| Formula | Symmetry | System | Method | Remark | Result |
|---|---|---|---|---|---|
| polar orthorhombic (Pca21) ZrO2 with Sr on 6.25% of the cation sites and Nb on 12.5% of the cation sites | - | stress-free, one quasi-random Zr26Nb4Sr2O64 cell, single domain, axis 1 the long one and 3 along the polarization as counted from fluorite | DFT-LDA | not checked against measurements | piezoelectric constant e33 -1.43 C/m2; piezoelectric constant e31 -1.41 C/m2; piezoelectric constant e32 -2.05 C/m2; piezoelectric constant e15 -0.04 C/m2; piezoelectric constant e24 1.08 C/m2 |
| H2S-covered zinc-blende ZnS(110) (one molecule per topmost Zn, degree of dissociation into SH and H equal to 1/3) | - | band of the S-H stretch of weakly hydrogen-bonded SH2 bonded to Zn (the 4th highest in wavenumber of 4 such; one mode per cell), 1.2 nm² per periodic cell | DFT (PBEsol) | not checked against measurements | IR intensity per cell with the field normal to the surface 2.5 km/mol |
| hydroxylated α-Al2O3(0001), with 15.3 bridging OH per nm² | - | band of the bend of OH bonded to two Al and Hf (the lower in wavenumber of 2 such; one mode per cell) at the reacting site after the step O-H* + O-Hf(OH)3* → (O)2Hf(OH)2* + H2O (earlier: HfCl4 binds at O-H and loses Cl as HCl, then H2O replaces the grafted group's Cl with OH, releasing HCl (three times)), 1.4 nm² cell | DFT (PBEsol) | such values missed their lab check in r2SCAN+rVV10; the product may have lower forms | vibrational frequency in the harmonic approximation 849 cm^-1 |
| otherwise uncovered (10-10) surface of AlN | - | reaction Ga(C2H5)3(g) + NH2* → NH(Ga(C2H5)2)* + C2H6(g) (exchange with a surface group; the two bonds swap partners) at a surface Al atom, neighbouring N capped by H, 1.23 nm² simulation cell | transition-state theory on HSE06-D3(BJ)//r2SCAN+rVV10 | not checked against measurements; crowded by its periodic images | log₁₀ of the first-order rate constant for reaction from the adsorbed state, in s⁻¹, at 1100 °C 6.8; log₁₀ of the first-order rate constant for reaction from the adsorbed state, in s⁻¹, at 1350 °C 7.8; log₁₀ of the first-order rate constant for reaction from the adsorbed state, in s⁻¹, at 1600 °C 8.5 |
| gaseous Mo(PF3)2 | - | name: bis(trifluorophosphine)molybdenum | binary-encounter-Bethe (BEB) theory on G0W0 levels//ωB97X-D3(BJ) | not checked against measurements; a ground state's spin is unsure | total electron impact ionisation cross-section at 8 eV 0.0933 Å²; total electron impact ionisation cross-section at 10 eV 1.06 Å²; total electron impact ionisation cross-section at 12 eV 2.09 Å²; total electron impact ionisation cross-section at 15 eV 3.59 Å²; total electron impact ionisation cross-section at 20 eV 6.72 Å²; total electron impact ionisation cross-section at 30 eV 12.1 Å² |
| Mo(CO)6 adsorbed on a bare Si0.5Ge0.5(100) slab, p(2×2), dimers buckled | - | non-dissociative adsorption, θ = 0.82 nm⁻² | ωB97M-V//r2SCAN+rVV10 | the same calculation in r2SCAN+rVV10 missed its lab check; one random arrangement of the alloy; at best metastable, as a reacted form is lower in r2SCAN+rVV10 | E_slab+ads − E_slab − E_ads,free -0.62 eV |
| aqueous-phase reaction of HF2⁻ and NH4⁺ with the silicon cluster model SiH2F-SiH3 that breaks the Si–Si bond | - | associative route in 1 M pre-associated etchant with 3 extra explicit solvent waters | ωB97M-V/SMD//B3LYP-D4 | this method missed its lab check | ΔG_PC relative to isolated reactants (T = 25 °C) -124.8 kJ mol⁻¹ |
| substrate-free HfO2 film 6 cation layers thick, cut parallel to the (001) plane of the monoclinic P21/c crystal | - | 2×1 cell, bare, 2 Sm_Hf + 1 V_O per 53 Å² cell, dopants in the second cation layer | r2SCAN+rVV10 | this method missed its lab check; includes a move of the O vacancy to the surface; the doped film is only metastable with the dopants in the middle | segregation energy relative to the film centre, negative if favourable -0.392 eV per Sm |
| hafnium | No. 194 | Ir interstitial (Ir(i)) | PBEsol on r2SCAN geometries | not checked against measurements | dissolution energy of Ir, referenced to bulk Ir 1.18 eV |
| the aqueous cleavage of the Ti-N bond of TiF3-NH2 (a cluster model of the oxidised surface of a nitride of Ti) by acid hydrolysis with H3O⁺ | - | 3 further explicit waters, etchant at 1 mol/L, hydrolysis | ωB97M-V/SMD//B3LYP-D4 | this method missed its lab check; the change with temperature is unreliable; the metal has fewer neighbors than in many solids, so may react far more easily than its film; the metal may hold too few waters; ωB97M-V's barriers on metals are below measured ones | effective activation Gibbs energy at 80 °C (maximum rise above the lowest preceding minimum, reactants included) 60.1 kJ mol⁻¹; log10 of the reaction rate per bond in 1/s from the Eyring equation at 80 °C with 1 M etchant 4.0; effective activation Gibbs energy at 160 °C (maximum rise above the lowest preceding minimum, reactants included) 59.4 kJ mol⁻¹; log10 of the reaction rate per bond in 1/s from the Eyring equation at 160 °C with 1 M etchant 5.8 |
| α-quartz silica | No. 154 | pair made of Hf incorporated on the Si sublattice and Hf incorporated on the Si sublattice (Hf(Si)–Hf(Si)), charge -1, spin 1/2, about C1 symmetry, nucleus: Si with 4 O at 1.58 to 1.63 Å, 5.15 Å from the atom with the most spin | DD-PBE0 on HSE06 geometries | - | Voronoi spin population of the atom 0.004 electrons |
| fluorinated m-HfO2(-111) slab with F coverage of 18.3 nm⁻² | - | recoil ejection of O from the surface, θ = 50° from the outward normal, φ random over open azimuths, O with 3 O-Hf surface bonds sitting 1.84 Å beneath the highest atom, E_R = 14.48 eV, 1.31 nm² cell, T = 0 K, one trajectory | r2SCAN molecular dynamics | - | normal translational energy E_n of O at time 6.29 fs 5.66 eV; normal translational energy E_n of O at time 12.75 fs 4.01 eV; normal translational energy E_n of O at time 20.53 fs 2.57 eV; normal translational energy E_n of O at time 30.8 fs 1.90 eV; normal translational energy E_n of O at time 41.67 fs 1.37 eV; normal translational energy E_n of O at time 54.49 fs 1.09 eV |
| rutile GeO2 | P42/mnm | Rh on Ge's site, charge 0, spin 1/2, about D2h symmetry, nucleus: Ge with 6 O at 1.86 to 1.91 Å, 3.45 Å from the atom with the most spin, mean of 4 alike | hybrid DFT (HSE06) | - | ⁷³Ge quadrupolar coupling constant 17.6 MHz; EFG asymmetry parameter η 0.65; Voronoi spin population of the atom -0.001 electrons; PAW-sphere s spin population of the atom -0.001 electrons; local p-channel spin population (PAW-sphere projection) -0.001 electrons |
| reaction Ir(MeCp)(cod)* + O* → Ir(MeCp)* + cyclo[CH(O)CH2CH2CHCHCH2CH2CH]* on Ir(100) | - | cod: 1,5-cyclooctadiene | optB88-vdW//rev-vdW-DF2 | this method puts whole depositions too far uphill | reaction energy relative to isolated adsorbed species, without coadsorbate interactions -2.86 eV |
| melt-quenched amorphous InGaZnO4 (quench rate 270 K/ps) | - | O atom (bonded to 2 In and 1 Ga; 3.74 Å from the defect) at an O vacancy with one H 4.6 Å away (charge +1; as H on metal; the missing O was bonded to 1 In and 3 Zn; the metals nearest to the vacant site are Zn at 1.9 Å, Zn at 2.3 Å, In at 2.6 Å, Zn at 2.9 Å and Ga at 3.2 Å) | DFT (r2SCAN) | not checked against measurements; a learned potential made the glass; includes a lasting rearrangement of the glass; without the cell's charged background, about 0.2 eV higher per unit of positive charge; with the core hole its sign may differ | initial-state O 1s binding energy relative to the average for oxygen in the defect-free film -0.58 eV; O 1s BE shift (initial state only, same atom, defective minus pristine) -0.44 eV |
| surface reaction Si2Cl6(a) → 2 SiCl3(a) on Si-terminated Mo3Si (110) precovered with 8.9 Si per square nanometre | - | slab cell with a surface area of 1.35 nm² | RPBE//rev-vdW-DF2 | the path may rise further; only an estimate, as no saddle converged; the reactant is unbound in this method, so this means little | intrinsic activation energy of the surface step, from the adsorbed reactant 1.03 eV |
| gas-phase formation of Sn(OOH)Cl3 and HCl from SnCl4 and H2O2 by protonolysis | - | - | r2SCAN-D4//ωB97X-D3(BJ) | the same calculation in ωB97M-V missed its lab check on activation energies; the saddle lies below the separated products | ΔH‡ (298 K, singlet path, vs. separated reactants) 41.7 kJ mol⁻¹ |
| reaction TiCpCl3* + SiCl3* → TiCpCl2* + SiCl4* on Si-terminated C49-TiSi2(021) (axes a < c < b) | - | - | RPBE//rev-vdW-DF2 | an adsorbed state has a lower form, perhaps behind a barrier; a lower path, on which other bonds change too, may exist | transition-state energy relative to the separately adsorbed reactants 1.72 eV |
| diamond-cubic Ge | Fd-3m | C on Ge's site next to interstitial H, at the measured lattice, charge 0, C3v symmetry, local vibrational mode: the highest of 4, mainly a stretch of C-H | DFT (r2SCAN) | - | single-mode anharmonic fundamental ν_01 2366 cm^-1; first overtone ν_02 (anharmonic) 4300 cm^-1; ν_anh(0→1) with D replacing H 1808 cm^-1; anharmonic H/D frequency ratio 1.309; relative anharmonic shift from the harmonic wavenumber -11.8 % |
| gaseous Zr(tBu)(OMe)3 | - | name: (tert-butyl)trimethoxozirconium | G0W0@ωB97X-D3(BJ)//ωB97X-D3(BJ) | not checked against measurements | binding energy of occupied level 13, counted from the highest, with levels of like energy grouped 15.4 eV; binding energy of occupied level 14, counted from the highest, with levels of like energy grouped 17.3 eV; binding energy of occupied level 15, counted from the highest, with levels of like energy grouped 21.7 eV; binding energy of occupied level 16, counted from the highest, with levels of like energy grouped 21.8 eV; binding energy of occupied level 17, counted from the highest, with levels of like energy grouped 24.4 eV; binding energy of occupied level 18, counted from the highest, with levels of like energy grouped 29.8 eV |
| defect complex of an oxygen vacancy and an added hydrogen atom near the a-Al2O3/a-SiO2 heterointerface | - | 1.2 Å into the a-Al2O3 from interface 2 | HISS | one site in one model; a metastable level in HSE06; the passivant doesn't stay bonded at the defect; includes a wider rearrangement of the stack; the same calculation in HSE06 missed its lab check | thermodynamic charge-state transition energy (+2/+1) measured from the valence band top of amorphous Al2O3 2.14 eV |
| GaN | P63mc | Zn on Ga's site at the perfect basal screw dislocation, Burgers vector 1/3⟨11-20⟩, line along ⟨11-20⟩, core structure: shuffle set, in the middle of a six-membered ring, one defect per 12.7 Å of line | DFT (r2SCAN) | - | d_min(Zn–X) in bulk, X = any neighboring atom, charge state -1 2.02 Å; net charge on the zinc atom from Löwdin population analysis, for the bulk defect with total charge -1 1.50 e |
| Ru | P63/mmc | free-standing 0.68 nm thick (11-20) film, 5 atomic layers, with 5 H atoms/nm² adsorbed in an ordered layer on the top face, 300 K, current along [0001] | PBEsol on rescaled r2SCAN geometries | not checked against measurements; functionals differ widely on its moments | ballistic Landauer conductance per width 10.2 G₀/nm; area-normalized ballistic conductance 1.17 ×10¹⁵ S/m²; (G_bal/A)/(G_bal/A)_bulk 0.691; σ/σ_bulk (same constant τ) 0.290; ballistic conductance fraction max(G↑, G↓)/(G↑ + G↓) 51 %; fraction of the adsorbate-free film's ballistic conductance along the same lattice direction 0.818 |
| amorphous SiO2 on amorphous InGaZnO4 | - | Zn atom (bonded to 1 N at 1.91 Å and 3 O at 1.92 to 2.08 Å; bonded to the added N; 0.5 Å into the amorphous InGaZnO4 from the interface) at an O vacancy with added N (charge +1; 0.3 Å into the amorphous InGaZnO4 from the interface) in a stack | hybrid DFT (HSE06) | one small model of the interface; includes a wider rearrangement of the stack | q_IAO(Zn) in the ground state 1.51 e |
| the aqueous cleavage of the Ga-N bond of GaF2(H2O)-NHGa(OH)2(H2O) (a cluster model of GaN) by HF2⁻ | - | 3 further explicit waters, etchant at 1 mol/L, a path on which the metal first binds the new group | LC-ωPBE-D3(BJ)/SMD//B3LYP-D4 | this method missed its lab check; the change with temperature is unreliable; rough, as its top isn't a saddle; the metal has fewer neighbors than in many solids, so may react far more easily than its film; the metal may hold too few waters; ωB97M-V's barriers on metals are below measured ones; forms with a further bridge, which can be much lower, were left out | log10 of the reaction rate per bond in 1/s from the Eyring equation at 80 °C with 1 M etchant 4.0 |
| Ti→Ir substitution (Ti in place of Ir) at the Σ3 (112)[1-10] symmetric tilt GB in CsCl-structure IrAl | - | substitutional at the most compressed Ir site, one solute per 0.88 nm² | DFT (r2SCAN) | not checked against measurements | solute segregation energy, referenced to a substitutional site in bulk IrAl (negative values favour segregation) -0.03 eV |
| amorphous In-Zn oxide (In:Zn = 1:5) | - | O atom (bonded to 4 Zn; 2.60 Å from the defect) at interstitial H (charge -1; as a hydroxyl; nearest metals Zn at 2.4 Å, Zn at 2.4 Å, Zn at 2.5 Å, Zn at 2.6 Å and Zn at 2.6 Å) | DFT (r2SCAN) | not checked against measurements; a learned potential made the glass; it may ionize in a larger cell; metals trap two of the electrons, and in HSE06 such forms are almost never as stable as charge +1; includes a lasting rearrangement of the glass; without the cell's charged background, about 0.2 eV higher per unit of positive charge; with the core hole its sign may differ | initial-state O 1s binding energy relative to the average for oxygen in the defect-free film 0.12 eV; O 1s BE shift (initial state only, same atom, defective minus pristine) 0.19 eV |
| B4 zinc oxide | - | pair made of the Zn vacancy and Si incorporated on the Zn sublattice (V(Zn)–Si(Zn)), charge 0, C1 symmetry, local vibrational mode: the 4th highest of 5 found about its light atoms, mostly of atoms other than the defect's Si | DFT (r2SCAN) | further local modes may be missing | highest single-atom kinetic energy fraction of the mode among 3 O neighbors at 1.67 Å from the defect Si atom 0.34; kinetic energy distribution (KED) fraction for the 2nd most contributing of 3 O atoms located 1.67 Å from the defect Si 0.28; KE(O)/KE(mode) for O at 1.67 Å from defect Si (3rd highest ratio of 3 such atoms) 0.23; squared amplitude of the normalised mass-weighted eigenvector on one O atom at a distance of 1.62 Å from the defect Si 0.10; fraction of the mode's kinetic energy localized on the defect's Si atom 0.05 |
| a-InGaO (In:Ga = 2:1) | - | O atom (bonded to 3 In and 1 Ga; 2.75 Å from the defect) at an O vacancy holding one H (charge -1; as H on metal; the missing O was bonded to 1 In and 2 Ga; nearest metals In at 1.5 Å, Ga at 2.1 Å, Ga at 2.1 Å, In at 3.2 Å and Ga at 3.4 Å) | DFT (r2SCAN) | not checked against measurements; a learned potential made the glass; the structure isn't a minimum in HSE06; it may ionize in a larger cell; metals trap two of the electrons, and in HSE06 such forms are almost never as stable as charge +1; without the cell's charged background, about 0.2 eV higher per unit of positive charge; with the core hole its sign may differ | initial-state O 1s binding energy relative to the average for oxygen in the defect-free film -0.01 eV; O 1s BE shift (initial state only, same atom, defective minus pristine) 0.09 eV |
| zirconia | No. 137 | C interstitial (C(i)) | hybrid DFT (HSE06) | - | shortest C–O bond length, q = -2 1.41 Å |
| short-circuited Ti(0001)/wurtzite Al0.86B0.14N(0001)/Ti(0001) capacitor | - | hcp titanium contacts strained to fit a film 8 cation layers thick, ordered alloy with the less common cation in zigzag chains, single polarization domain | PBEsol on r2SCAN+rVV10 geometries | not checked against measurements; an electrode reconstructed; an interface reacted | electric field across the film thickness (negative when opposing the polarisation) 0.1 MV/cm |
| amorphous In-Ga-Zn-O (In:Ga:Zn = 4:1:1) | - | O atom (bonded to 4 In; 3.43 Å from the defect) at an O vacancy (charge +2; the missing O was bonded to 4 In; nearest metals In at 2.0 Å, In at 2.3 Å, In at 2.5 Å, In at 2.6 Å and In at 3.1 Å) | LAK on r2SCAN geometries | such values missed their lab check; a learned potential made the glass; includes a lasting rearrangement of the glass | ¹⁷O NMR quadrupolar coupling parameter C_Q -2.67 MHz |